{"formula": "a (111) superlattice of perovskite SrTiO3 and CaTiO3", "case": "1 and 1 cation planes in turn, stress-free, space group Pmn21, pseudocubic axes a ≤ b ≤ c", "xc": "r²SCAN+rVV10", "remark": "not checked against measurements", "a-axis length [Å]": 3.849, "cell parameter along the b axis [Å]": 3.861, "c lattice parameter [Å]": 3.861, "cell volume per formula unit [Å³]": 57.36, "mean bridging-anion bond angle between neighbouring octahedra [°]": 161.3, "largest cell-angle deviation Δθ_max from 90° [°]": 0.1}
{"formula": "InGaZnO4", "sg": "P2/m", "case": "interstitial Ga, with its cations ordered, in its lowest form at each charge", "xc": "HSE", "remark": "the same atoms are lower as another defect; not checked against measurements", "E(3+/+) - E_VBM [eV]": 2.80, "d(ET − EV)/dp, +3/+1 level [meV/GPa]": 6, "pressure coefficient of the (+3/+1) transition level relative to the conduction band, as depth below the CBM [meV/GPa]": 17}
{"formula": "adsorption system of GeF4 on hydroxylated Al2O3(0001) (α phase), 15.3 bridging OH nm^-2", "case": "coverage 0.73 per nm², intact", "xc": "r²SCAN+rVV10", "remark": "not checked against measurements", "adsorption energy (negative if bound) [eV]": -1.48}
{"formula": "clean tungsten (110) surface", "case": "reaction SiH3* → SiH2* + H* (further dissociation; following SiH4 → SiH3* + H*; the grafted Si is bonded to three W of the surface), 1.13 nm² cell", "xc": "r²SCAN+rVV10", "remark": "not checked against measurements", "ΔrE [eV]": -0.43}
{"formula": "elemental silicon", "case": "(H_i + Pt_Si) complex, charge 0, Cs symmetry, local vibrational mode: the highest of 3, mainly a stretch of Pt-H", "xc": "HSE06 at r²SCAN's lattice", "harmonic wavenumber for a supercell of 64 lattice sites with single-k-point sampling [cm^-1]": 1994}
{"formula": "LaF3 surface with (0001) orientation", "case": "reaction La* + 3 F* + 2 pyridine(g) → La vacancy + LaF3(py)2(g) (py = pyridine) at a top La atom (originally bonded to 9 F), 1.33 nm² cell", "xc": "rev-vdW-DF2//r²SCAN+rVV10", "remark": "not checked against measurements", "ΔE_rxn per atom removed (overall reaction) [eV]": 3.47}
{"formula": "fluorine-terminated m-HfO2(-111) with a F surface density of 18.3 nm⁻²", "case": "ligand transfer F* + Zn(C2H5)2 → C2H5* + ZnF(C2H5), which hands C2H5 to a top Hf atom (originally bonded to 5 F and 3 O), 1.31 nm² cell", "xc": "r²SCAN+rVV10", "remark": "this method missed its lab check on barriers; a higher saddle may lie on the way; the starting site has a lower form; the surface is metastable, as it has a lower form", "barrier height measured from the adsorbed state [eV]": 0.17, "transition-state energy relative to the separated reactants [eV]": -0.40, "reverse activation energy from the adsorbed products [eV]": 0.15, "overall energy barrier, desorption included (largest energy rise from any state to any later state) [eV]": 1.65}
{"formula": "elemental ruthenium", "sg": "P6_3/mmc", "case": "one bromine atom captured by a single vacancy, vacancies in equilibrium, under 1 bar each of HBr and H2, if no compound forms", "xc": "PBEsol on rescaled r²SCAN geometries", "remark": "not checked against measurements", "common logarithm of the equilibrium Br-to-host atom ratio in solid solution at 100 °C": -60.3, "common logarithm of the equilibrium Br-to-host atom ratio in solid solution at 400 °C": -35.2, "common logarithm of the equilibrium Br-to-host atom ratio in solid solution at 800 °C": -23.5}
{"formula": "iridium monosilicide", "sg": "Pnma", "case": "unsupported (101) film with a thickness of 0.42 nm, made, 6 atomic layers, both faces Ir-terminated and cut 0.21 Å above the next Si layer", "xc": "RPBE on rescaled r²SCAN geometries", "remark": "partly reconstructed from the ideal cut", "N(EF) [states/(eV atom)]": 0.487}
{"formula": "the gas-phase oxidative addition Ru(C6H6) + NH3 → RuH(C6H6)(NH2)", "xc": "transition-state theory with Eckart tunneling on CCSD(T)//ωB97X-D3(BJ) (ωB97X-V for some structures)", "remark": "the same calculation in ωB97M-V missed its lab check on rates; needs a change of spin, so may be far slower; may be far slower at low pressure; its basis overbinds saddles with such heavy atoms, so the barrier is probably too low", "log10 k (k in cm³ molecule⁻¹ s⁻¹, 100 °C, triplet path, high-pressure limit)": -12.7, "log10 k (k in cm³ molecule⁻¹ s⁻¹, 200 °C, triplet path, high-pressure limit)": -12.6, "log10 k (k in cm³ molecule⁻¹ s⁻¹, 300 °C, triplet path, high-pressure limit)": -12.5, "log10 k (k in cm³ molecule⁻¹ s⁻¹, 400 °C, triplet path, high-pressure limit)": -12.4}
{"formula": "the aqueous conversion of [VO2(H2PO4)(H2O)3] (distorted octahedral, singlet, ligand bound by 1 phosphoryl O, protonated at phosphoryl O ×2) to [VO2(H2PO4)(H2O)2] (trigonal bipyramidal, singlet, ligand bound by 1 phosphoryl O, protonated at phosphoryl O ×2)", "case": "balanced by liquid water; ligand, in any protonation state: phosphate", "xc": "LC-ωPBE-D3(BJ)/SMD//B3LYP-D4 with no outer waters", "remark": "not checked against measurements", "standard Gibbs energy change at 25 °C [kJ/mol]": -14.5}
{"formula": "β-trisilicon tetranitride", "case": "Ir_Si, charge +1, atom: Ir with 4 N at 1.84 to 1.98 Å, part of the defect", "xc": "r²SCAN ΔSCF", "remark": "such values missed their lab check, which had only other elements; the frozen core may make Ir's shifts too large; less sure, as charge may have moved towards the hole", "ΔEB(Ir 4f) relative to Ir_i (q = -3) [eV]": 7.25, "Ir 4f XPS shift due to final-state effects (referenced to interstitial iridium in the -3 charge state) [eV]": -0.24}
{"formula": "arsenic(III) selenide", "sg": "C2/m", "case": "Br_Se, on the 4i site with 3 As neighbours at a mean 2.62 Å", "xc": "HSE", "remark": "this method missed its lab check", "E(+/-) - E_VBM [eV]": 0.85, "E_CBM - E(+/-) [eV]": 0.17}
{"formula": "dissociation of GaF2I into GaF2 and I in the gas phase", "xc": "r²SCAN-D4//ωB97X-D3(BJ)", "remark": "not checked against measurements", "BDE at 0 K [eV]": 2.90}
{"formula": "hydroxylated (0001) surface of α-quartz SiO2 with 9.7 geminal Si-OH groups per nm²", "case": "etch step (*O)SiF3 + NH3(g) → *OH + SiF3(NH2)(g) (NH3 breaking the last Si-O back bond; once the site has reacted with 1 HF), 1.44 nm² cell", "xc": "r²SCAN+rVV10", "remark": "not checked against measurements", "adsorption energy E_ads before reaction (negative = exothermic) [eV]": -0.80, "ΔE_rxn with reactants and products at infinite separation [eV]": 0.91, "reaction energy from separated reactants to separated products at the most favorable site found [eV]": 0.56, "final-state energy relative to the separated reactants (products still adsorbed) [eV]": 0.07}
{"formula": "hydroxylated (-111) surface of monoclinic ZrO2, with 4.5 bridging OH groups per nm²", "case": "reaction O-[C3H9Si]* + Hf(NMe2)4 → O-Hf(NMe2)3* + [C3H9Si]NMe2 (Hf(NMe2)4 = tetrakis(dimethylamido)hafnium) at a full inhibitor layer of (dimethylamino)trimethylsilane (bound by SiMe3(NMe2) + H* → SiC3H9* + C2H7N; 3.0 per nm²), 1.33 nm² cell", "xc": "rev-vdW-DF2//r²SCAN+rVV10", "remark": "not checked against measurements; from a constrained structure, not a true saddle", "transition-state energy relative to the separated reactants [eV]": 3.76, "barrier height measured from the adsorbed state [eV]": 4.38}